DFT results

[r²SCAN] Cs₂Rb₃IO₆ in C2/m: modulus of the iodine nuclear quadrupole coupling e²Qq/h = 7.15 MHz, maximum iodine nuclear quadrupole resonance (NQR) frequency = 1.98 MHz
[r²SCAN] K₂NaLiS₂ in Ibam: modulus of the sodium nuclear quadrupole coupling e²Qq/h = 1.59 MHz, maximum sodium nuclear quadrupole resonance (NQR) frequency = 0.869 MHz, electric field gradient V_zz at Li = -0.041 ×10²¹ V/m², asymmetry parameter of the electric field gradient at Li = 0.28, modulus of the lithium nuclear quadrupole coupling e²Qq/h = 0.039 MHz, maximum lithium nuclear quadrupole resonance (NQR) frequency = 0.020 MHz
[r²SCAN] NaBiZn2F8 in Cmmm: modulus of the bismuth nuclear quadrupole coupling e²Qq/h = 59.8 MHz, maximum bismuth nuclear quadrupole resonance (NQR) frequency = 9.46 MHz, electric field gradient V_zz at Zn = 3.87 ×10²¹ V/m², asymmetry parameter of the electric field gradient at Zn = 0.51, modulus of the zinc nuclear quadrupole coupling e²Qq/h = 11.4 MHz, maximum zinc nuclear quadrupole resonance (NQR) frequency = 3.27 MHz
[r2SCAN+U] SrCr(PO₄)₂ in P1̄: modulus of the chromium nuclear quadrupole coupling e²Qq/h = 25.0 MHz, maximum chromium nuclear quadrupole resonance (NQR) frequency = 12.8 MHz